Computed values

Hf2MoO6 (C2/m), V substituting for Hf, 12.5% V; PBEsol+U; total magnetization of the cell: 9 μB; highest spin magnetic moment among all atomic sites: 1.949 μB